Computed values

With r2SCAN meta-GGA, we obtain for V7Te (Pm-3) a formation enthalpy of -0.10 eV atom⁻¹. Calculations on Al5Si18C20PN4 (Pm) with HSEsol yield a net magnetic moment μ of 0.00 Bohr magnetons per atom. With RPBE, we obtain for the (010) Rh2Au2Hg2Cd3 surface (Cmmm) (remark: on (010), nearest to Rh) a RPBE dissociative adsorption energy of O2 (adjacent fragments) of 0.45 eV. With r2SCAN+rVV10, we obtain for ordered RuTe0.5S1.5 (P2_1) a volume per atom of 16.7 Å³ per atom. With r2SCAN meta-GGA, we obtain for Mo2CoGa3 (P4_132) a formation enthalpy of -0.11 eV atom⁻¹. Calculations on K7Mo3O13 (Cmc21) with r2SCAN+U yield a formation enthalpy of -2.03 eV atom⁻¹. Calculations on Hf3Nb4C5 (P-1) with r2SCAN meta-GGA yield an incompressibility of 212 GPa. With r2SCANh, we obtain for Ca15PoS14 (Immm) a formation enthalpy of -2.41 eV atom⁻¹. Calculations on Mg2Fe3RhO8 (R-3m) with r2SCAN+U yield a formation enthalpy of -1.96 eV atom⁻¹. With r2SCAN+rVV10, we obtain for Ni7PdGa16S32 (C2/m) (remark: the magnetic order is undecided) a net magnetic moment μ of 0.07 Bohr magnetons per atom. With r2SCAN meta-GGA, we obtain for Sn2GeO6 (Pbcn) an incompressibility of 216 GPa. With HSE06 hybrid DFT, we obtain for UB4O8 (C2/c) a formation enthalpy of -2.79 eV atom⁻¹.